According to rev-vdW-DF2//r²SCAN+rVV10, Sb(NMe2)3 adsorbed on α-cristobalite SiO2(101) with 4.9 single silanols per nm² (coverage 0.61 per nm², intact) (remark: the same calculation in r2SCAN+rVV10 missed its lab check; at best metastable, as a reacted form is lower in r2SCAN+rVV10) has an adsorption energy (negative if bound) of -1.03 eV. According to HSE06-D3//r²SCAN+rVV10, BuSH adsorbed on Si(111), with one H on each top Si atom (coverage 0.87 per nm², intact) (remark: not checked against measurements) has an adsorption energy (negative if bound) of -0.45 eV. According to r²SCAN+rVV10, ClF3 on amorphous Al2O3 with fluorine at 7.2 per nm² (molecularly adsorbed at 0.90 per nm²) (remark: not checked against measurements; partly dissociated, with a bond stretched by over 18%; one small patch, and a learned potential made the glass; the surface is metastable, as it has a lower form; a bond of the surface opens) has an adsorption energy (negative if bound) of -1.50 eV. At the RPBE//rev-vdW-DF2 level, HCOOH adsorbed on Mo(110) precovered with 2.7 CH2CHCH2 per nm² (1.12 nm² cell) (remark: the same calculation in rev-vdW-DF2 missed its lab check on clean surfaces) shows an adsorption energy (negative if bound) of -0.20 eV and a change in adsorption energy from the clean surface (positive if weaker) of 0.47 eV. At the rev-vdW-DF2 level, CH3CHCH2 adsorbed on the Ru (10-11) facet (remark: this method missed its lab check) shows an adsorption energy (negative if bound) of -1.63 eV and a formation energy (against CH4(g) and H2(g)) of 1.20 eV. According to RPBE-D3//r²SCAN+rVV10, TiI4 adsorbed on fluorinated monoclinic HfO2(-111), with 18.3 F per nm² (coverage 0.76 per nm², intact) (remark: not checked against measurements; the surface is metastable, as it has a lower form; a bond of the surface opens) has an adsorption energy (negative if bound) of -0.50 eV. At the rev-vdW-DF2 level, HfBr4 on O-terminated TiN(111), with 1 ML O in the next-layer N sites and 1/3 of the O atoms capped by H (molecularly adsorbed at 1.08 per nm²) (remark: not checked against measurements; an idealized termination) shows an adsorption energy (negative if bound) of -1.16 eV.